First-principles data

Within LDA, open-framework Si (Si24) (space group Cmcm) (-0.8% uniaxial strain along [010]) is found to have a lowest Γ-point phonon frequency excluding acoustic modes (imaginary reported as negative) of 53.61 cm^-1.
Within PET-OMAD-S (machine-learned potential), BGa$_4$P$_4$Sb (space group R3m) (under 3 GPa) is found to have a lowest Γ-point phonon frequency excluding acoustic modes (imaginary reported as negative) of 36.88 cm^-1.
the Ta-Hg compound Ta$_8$Hg (space group I4/mmm) was studied in r²SCAN, where its lowest Γ-point phonon frequency excluding acoustic modes (imaginary reported as negative) equals 75.09 cm^-1.
BNbO$_4$ (space group I-4) (lattice parameters set to BVO$_4$ values) was studied in PET-OMat-S (machine-learned potential), where its lowest Γ-point phonon frequency excluding acoustic modes (imaginary reported as negative) equals 123.8 cm^-1.
H$_2$NNa (space group P-42$_1$m) (-1% isotropic strain within the (001) plane) was studied in r2SCAN+D3(BJ), where its lowest Γ-point phonon frequency excluding acoustic modes (imaginary reported as negative) equals 147.8 cm^-1.
AlRuGa (space group Pmmm) was studied in GGA-PBEsol, where its lowest Γ-point phonon frequency excluding acoustic modes (imaginary reported as negative) equals 150.4 cm^-1, its electron-phonon coupling constant λ equals 0.353 and its average distance an electron travels between collisions at 300 K equals 12.91 nm.
Within Stillinger-Weber (force field), CdS$_3$SeZn$_3$ (space group R3m) is found to have a lowest Γ-point phonon frequency excluding acoustic modes (imaginary reported as negative) of 61.43 cm^-1.
Within MACE-MPA-0 (machine-learned potential), RbKNaSb (space group F-43m) is found to have a lowest Γ-point phonon frequency excluding acoustic modes (imaginary reported as negative) of 64.12 cm^-1.
Cu$_2$GeHgS$_2$Te$_2$ (space group Fmm2) was studied in r²SCAN, where its lowest Γ-point phonon frequency excluding acoustic modes (imaginary reported as negative) equals 18.01 cm^-1.
Within r²SCAN, GeMgSe$_2$ (space group P-3m1) is found to have a lowest Γ-point phonon frequency excluding acoustic modes (imaginary reported as negative) of 50.45 cm^-1.
Within PET-MAD-S 1.6+D3(BJ) (machine-learned potential), pyrite-type O$_2$Pb (+3% [110]/[001] shear strain) is found to have a lowest Γ-point phonon frequency excluding acoustic modes (imaginary reported as negative) of 24.96 cm^-1.
Hf$_2$ZrN (hafnium zirconium nitride) (space group Cmmm) was studied in GGA-PBEsol, where its lowest Γ-point phonon frequency excluding acoustic modes (imaginary reported as negative) equals 119.8 cm^-1.
InGa3Al3P7 (space group R3m) was studied in r²SCAN, where its lowest Γ-point phonon frequency excluding acoustic modes (imaginary reported as negative) equals 44.38 cm^-1 and its lattice thermal conductivity in the c direction at 300 K equals 17.10 W/(m·K).
the Mg-Pd compound Mg$_2$Pd (space group I4/mmm) was studied in PET-OMat-S (machine-learned potential), where its lowest Γ-point phonon frequency excluding acoustic modes (imaginary reported as negative) equals 162.0 cm^-1.
tetragonal MoO$_2$ (+3.6% [110]/[001] shear strain) was studied in r²SCAN, where its lowest Γ-point phonon frequency excluding acoustic modes (imaginary reported as negative) equals 159.6 cm^-1.
the Pd-Pt-Al compound Pd$_2$Pt$_2$Al (space group C2/m) (lattice parameters set to Ni$_2$Pt$_2$Al values) was studied in MACE-MPA-0 (machine-learned potential), where its lowest Γ-point phonon frequency excluding acoustic modes (imaginary reported as negative) equals 116.9 cm^-1.